DFT results

| compound | symmetry | functional | result |
|---|---|---|---|
| C15H26Br2N2Zn | P1, #1 | r2SCAN+rVV10 | hole effective mass mh* at 11° from [010] 1.9 m_0; mh* at 25° from [110] 14 m_0; m* of holes at 4° from the normal to (001) 28 m_0 |
| CaMgSi | P2_1/m, #11 | r2SCAN | Bader volume averaged over Ca sites 14.9 Å³; Bader volume averaged over Mg sites 7.7 Å³; Bader volume averaged over Si sites 45.7 Å³ |
| Sb2OTe2 | C2/m, #12 | r2SCAN+rVV10 | O-site Vzz -8.52 ×10²¹ V/m²; ηQ(O) 0.29; O NQCC (absolute value) 5.27 MHz; max. NQR freq. (O) 1.56 MHz |
| LiTi3N4 | Cmmm, #65 | r2SCAN | (ρλ)_max (worst transport axis) 16.2 ×10⁻¹⁶ Ω m² |
| NiPdCuGa | F-43m | r2SCAN | interband contribution to ε2 at 3 eV 8.3; interband contribution to ε2 at 5 eV 5.7 |
| Mg2AgIn2 | Amm2, #38 | r2SCAN | Drude plasma frequency 7.77 eV; rms band velocity at the Fermi level 12.3 ×10⁵ m/s; λ × ρ0 10.6 ×10⁻¹⁶ Ω m²; minimum plasma energy ħω_p 7.26 eV; largest principal plasma frequency 8.02 eV; electrical resistivity times electron mean free path (ρ·λ) for transport along the best axis 9.98 ×10⁻¹⁶ Ω m² |
| CaNpTiO6 | P-31c, #163 | r2SCAN+U | mean Bader charge on calcium atoms 1.67 e; mean Bader charge on neptunium atoms 2.82 e; mean Bader charge on titanium atoms 2.36 e; mean Bader charge on oxygen atoms -1.14 e |
| Ba2ZnSe3 | Pnma, #62 | r2SCAN+rVV10 | single-crystal elastic constant C44 24.1 GPa; single-crystal elastic constant C55 26.0 GPa; single-crystal elastic constant C66 31.1 GPa |